DFT results

AM05 gives WTi5C4Si2 [P3m1] an electronic density of states near the Fermi level (within about 0.4 eV) of 0.311 states/eV per atom. r2SCAN gives Zr4FeNi [I422] an electronic density of states near the Fermi level (within about 0.4 eV) of 1.030 states/eV per atom, a highest Γ-point phonon frequency of the simulation cell of 214.3 cm^-1 and a mixing energy relative to Zr2Ni and Zr2Fe in the I4/mcm structure of 12.35 meV/atom. HSE06 gives ZrRuSb [F-43m] an electronic density of states near the Fermi level (within about 0.4 eV) of 0.943 states/eV per atom and a highest Γ-point phonon frequency of the simulation cell of 209.4 cm^-1. LDA gives Hf3ZrTi2N6 [P-6m2] an electronic density of states near the Fermi level (within about 0.4 eV) of 0.292 states/eV per atom. HSE06 predicts that LaSnO [P4/nmm] (remark: doubtful) has an electronic density of states near the Fermi level (within about 0.4 eV) of 0.251 states/eV per atom. LDA (VWN) predicts that Co4GaAl2Sn [Pmmm] has an electronic density of states near the Fermi level (within about 0.4 eV) of 0.619 states/eV per atom, a near-E_F spin polarization of 8.64 % and a largest on-site spin moment of 0.533 μ_B. HSE06 gives Al2Co [P4/mmm] an electronic density of states near the Fermi level (within about 0.4 eV) of 0.274 states/eV per atom, a Voigt–Reuss–Hill shear modulus of 74.97 GPa, a Young's modulus E in the Hill approximation of 190.4 GPa, a highest Γ-point phonon frequency of the simulation cell of 419.7 cm^-1, a VRH Poisson's ratio of 0.270 and a polycrystalline longitudinal sound velocity of 7.406 km/s. r2SCAN gives ordered Ta2.5Nb0.5Si2 [P4/m] an electronic density of states near the Fermi level (within about 0.4 eV) of 0.497 states/eV per atom, a highest Γ-point phonon frequency of the simulation cell of 479.2 cm^-1 and a mixing energy relative to Nb3Si2 and Ta3Si2 in the P4/mbm structure of 8.008 meV/atom.